Computed values

Q: What does r2SCAN+D3(BJ)-ATM+SOC give for trigonal SnW3S6Se2 (P3m1, trigonal) (remark: doubtful: it includes the strain energy of another functional's geometry)?
A: The formation enthalpy is -0.63 eV per atom.

Q: What does r2SCAN give for scheelite-type WBaO4 (external pressure of 3 GPa)?
A: The a-axis length is 5.580 angstrom, the unit-cell parameter c is 12.43 angstrom, the calculated density is 6.612 g/cm3, the average nearest-neighbor distance is 1.933 angstrom, the shortest W–neighbor distance in the first coordination shell is 1.780 angstrom and the distance from tungsten to the furthest atom in its first coordination sphere is 1.780 angstrom.
When WBaO4 (tetragonal, I41/a) at ambient pressure is measured, a = 5.614, c = 12.715 Å and the density is 6.4 g/cm³.

Q: What does r2SCAN give for cubic OsTiTe (F-43m, cubic) (remark: without LO-TO splitting)?
A: The highest Γ-point phonon frequency is 232 1/cm.

Q: What does PBEsol give for orthorhombic AgLi3Ba4As4 (Imm2, orthorhombic) (at the lattice parameters of Ba4Li3AgP4) (remark: doubtful)?
A: The ε∞ (isotropic average) is 10.75 and the n_avg (long-wavelength limit, mean over directions) is 3.279.

Q: What does PBEsol give for Nb9Fe2Ru (C2/m)?
A: The frequency of the lowest Γ-point optical mode (negative values denote imaginary frequencies) is 104.5 1/cm.

Q: What does BEEF-vdW give for orthorhombic RhCoW2 (Pmm2, orthorhombic)?
A: The N(E) within ~0.2 eV of EF is 0.868 states/eV per atom and the mean Fermi speed is 4.101 10⁵ m/s.

Task: estimate the PBEsol result for tetragonal Sc2Ba2P2C (I4/mmm, tetragonal).
Answer: volume per atom 23.0 Å^3/atom

Q: What does HSE06 give for La6InAgZn4 (I4/mmm)?
A: The N(E) within ~0.4 eV of EF is 0.809 states/eV per atom.